compound  symmetry  functional  lowest optical phonon frequency at Γ (imaginary shown as negative) [cm⁻¹]
KCuWN2  P-4m2  PET-OMat-S (machine-learned potential)  45.60